r²SCAN+rVV10 gives the reaction TiCl4 → TiCl3* + Cl* (dissociative adsorption) on uncovered β-Ga2O3(010) (1.37 nm² simulation cell) (remark: other bonds change too; the saddle covers only a later part of the step) a Bader charge on the reacting Ga atom in the transition state of 1.88 e, a Bader charge on the reacting O atom in the transition state of -1.26 e, a Bader charge on the reacting Ti atom in the transition state of 2.16 e and a Bader charge on the reacting Cl atom in the transition state of -0.59 e.

optB88-vdW//rev-vdW-DF2 predicts that the surface reaction CH3OH(ads) → CH2OH(ads) + H(ads) on Cp-covered Ru(10-15) (1.8 Cp nm⁻²) (periodic surface cell of 1.69 square nanometres) (remark: the same calculation in rev-vdW-DF2 missed its lab check on clean surfaces' barriers; the barrier may be too high, as the path starts above the reactants' lowest state; any barrier to entering the layer is left out) has an ETS − E(gas-phase reactant) of -0.06 eV.